{"formula": "α-cristobalite SiO2(101) with 4.9 Q³ silanols/nm²", "case": "Si atom (in C4H12NOSi; bonded to O, N and C, and to O of the surface) of the adsorbed product of the step O-SiMe2(NMe2)* + N2O → O-SiMe(NMe2)(OMe)* + N2 (earlier: SiMe2(NMe2)2 binds at O-H and loses NMe2 as HNMe2), areal coverage of 0.61 per square nanometer", "xc": "r2SCAN+rVV10", "remark": "the product may have lower forms", "r(Si-O) [Å]": 1.65, "r(Si-N) [Å]": 1.73, "r(Si-C) [Å]": 1.85, "Si(adsorbate)-O(surface) bond distance [Å]": 1.63, "vertical position with respect to the top non-H surface atom prior to adsorption [Å]": 1.5}
{"formula": "aq. reaction forming ZrCl(OH)3 plus Zr(OH)4 from HCl plus Zr(OH)3(OZr(OH)3)", "case": "pure water as a continuum only, non-dissociated solutes at 1 mol/L", "xc": "ωB97M-V/SMD//B3LYP-D4", "remark": "checked against only a few measurements", "Gibbs free energy of reaction at 25 °C [kJ/mol]": -37.3, "electronic energy difference ΔE_el (products minus reactants) [kJ/mol]": -23.3}
{"formula": "GeSi3", "sg": "P-4m2", "case": "S on Ge's site, an ordered alloy", "xc": "G0W0@r2SCAN + r2SCAN relaxation energies", "remark": "not converged with the cell's size; not checked against measurements", "ε(+2/+1) − E_v [eV]": 0.41}
{"formula": "bare Mo(110)", "case": "ordered monolayer of the thiol C18H38S (R-SH → RS* + ½ H2, R = octadecyl), 4.77 molecules per nm², 1 per cell", "xc": "rev-vdW-DF2", "remark": "not checked against measurements", "per-molecule reaction energy ΔE_r (from the uncoated surface and gaseous reactant, ΔE_r < 0 favorable) [eV]": -3.91, "area-normalized reaction energy with respect to the uncoated substrate and the vapor (negative values favorable) [eV/nm²]": -18.6, "work function of the bare surface [eV]": 4.82}
{"formula": "polar orthorhombic (Pca21) HfO2", "case": "(111) film at +2% biaxial strain", "xc": "r2SCAN+rVV10", "V/N_cation [Å^3]": 33.88, "mean polar displacement of the anions from their fluorite sites [Å]": 0.267, "average in-plane stress (positive = tensile, negative = compressive) [GPa]": 7.1}
{"formula": "ring-C5 adsorbed on Ru(0001)", "case": "ring-C5: a ring of bare carbon atoms", "xc": "rev-vdW-DF2", "remark": "this method missed its lab check", "ΔE_f [CH4(g)/H2(g) reference] [eV]": 8.92}
{"formula": "the reaction SiH2F* → SiHF* + H* on Si/Ti-terminated C54-TiSi2(131) (axes a < b < c)", "xc": "harmonic transition-state theory on rev-vdW-DF2", "remark": "this method missed its lab check on barriers", "log10 of the forward rate coefficient in s⁻¹ at 200 °C": 8.0, "log10 of the forward rate coefficient in s⁻¹ at 300 °C": 9.0, "log10 of the forward rate coefficient in s⁻¹ at 400 °C": 9.7, "log10 of the site-normalized backward rate constant in s⁻¹ at unit coverages, 300 °C": 9.5}
{"formula": "gas-phase dissociative electron attachment e⁻ + ZrCl4(SMe2) → ZrCl3(SMe2) + Cl⁻", "xc": "PBE0-D3(BJ)//ωB97X-D3(BJ)", "remark": "not checked against measurements", "thermodynamic threshold (T = 0 K) [eV]": 1.14}
{"formula": "gas-phase ion-pair formation e⁻ + nPrSH → CH3CH2CHSH⁺ + H⁻ + e⁻", "case": "parent molecule: 1-propanethiol", "xc": "CCSD(T)//ωB97X-D3(BJ)", "remark": "not checked against measurements", "thermodynamic threshold (T = 0 K) [eV]": 10.03}
{"formula": "an antiparallel bilayer of SnS2 on H-MoTe2 midway between AbA BaC and AbA CbA stacking", "case": "sites lettered from the bottom, anions in capitals, strained to a common lattice", "xc": "HSE06-D3(BJ) on r2SCAN+rVV10 geometries", "remark": "not checked against measurements; sensitive to the layer spacing, which this method didn't relax", "relative energy with respect to AbA BaC stacking [meV per unit cell]": 38.68}
{"formula": "(11-20)-plane 180° domain wall of wz-GaN", "case": "armchair-type inversion domain boundary, (0001) biaxial strain -3%", "xc": "HSE06 on r2SCAN+rVV10 geometries", "remark": "not checked against measurements", "σ_DW [mJ/m²]": 430.6, "domain-wall motion barrier per unit wall area [mJ/m²]": 403.2}
{"formula": "rhombohedral Sn4As3", "sg": "R-3m, rhombohedral", "case": "cell and coordinates from the r²SCAN meta-GGA", "xc": "r2SCAN", "remark": "without dispersion, so weakly bound layers or chains may lie too far apart", "ρλ along the a axis at constant λ [×10⁻¹⁶ Ω m²]": 16.3, "ρλ along the c axis at constant λ [×10⁻¹⁶ Ω m²]": 29.6, "resistivity times electron mean free path (same λ for all states, from the directional mean of the conductivity) [×10⁻¹⁶ Ω m²]": 19.1}
{"formula": "gaseous Ti(SH)4", "case": "name: tetrakis(sulfanyl)titanium", "xc": "ωB97X-D3(BJ)", "zero-point vibrational energy [eV]": 0.997}
{"formula": "gas-phase reaction Bi(NiPr2)3 → Bi(NiPr2)2 + NiPr2", "xc": "r2SCAN-D4//PBE0-D3(BJ)", "remark": "not checked against measurements", "BDE_298 [kJ/mol]": 131.7}
{"formula": "monoclinic ZnGaInO4", "sg": "P2/m, monoclinic", "case": "substitutional Hg impurity at the Ga site (HgGa), Ga and Zn ordered in rows, charge 0, spin 1/2, about Cs symmetry, nucleus: Ga with 5 O at 1.90 to 2.02 Å, 1.93 Å from the atom with the most spin", "xc": "r2SCAN on HSE06 geometries", "⁶⁹Ga quadrupole coupling constant [MHz]": 15.9, "net spin within the atom's Voronoi cell [electrons]": -0.004}
{"formula": "W substituting for Mo at the (112)[1-10] symmetric tilt grain boundary in C11b MoSi2", "case": "one solute atom per 0.82 nm²", "xc": "PBEsol", "remark": "not checked against measurements", "effect of solute on work of separation, per solute atom, Rice-Wang (positive = cohesion-enhancing, negative = embrittling), without solute rearrangement to other surface sites [eV]": 0.11}